Simulation summary

| compound | case | theory | remark | result |
|---|---|---|---|---|
| CH<sub>3</sub>CH on the mixed aluminum/cobalt-terminated CoAl (110) surface | - | rev-vdW-DF2 | - | shortest adsorbate-to-substrate C–Co bond distance 1.84 Å; shortest adsorbate-to-substrate C–Al bond distance 2.48 Å; shortest adsorbate-to-substrate H–Co bond distance 1.55 Å; max. C-H bond length (adsorbate) 1.30 Å; adsorbate C–C bond length 1.51 Å |
| CH2C(O)CHC(C)O adsorbed on Co(0001) | - | rev-vdW-DF2 | - | shortest adsorbate-to-substrate C–Co bond distance 1.85 Å; shortest adsorbate-to-substrate O–Co bond distance 1.98 Å; maximum C–C bond distance in the adsorbate 1.47 Å; C–O bond length in the adsorbate 1.35 Å |
| CNC(CH3)NC adsorbed on the Co/Si-terminated CoSi(100) surface | - | rev-vdW-DF2 | - | shortest adsorbate-to-substrate C–Co bond distance 1.74 Å; max. C-N bond length (adsorbate) 1.34 Å; adsorbate C–C bond length 1.49 Å; C–H bond length in the adsorbate 1.10 Å |
| Co<sub>2</sub>(CO)<sub>8</sub> adsorbed on a bare CoSi<sub>2</sub>(111) slab with a Si-Co-Si surface trilayer | non-dissociative adsorption, θ = 0.91 nm⁻² | rev-vdW-DF2 | at best metastable, as a reacted form is lower in r2SCAN+rVV10 | shortest C(adsorbate)-Co(surface) bond length 1.86 Å |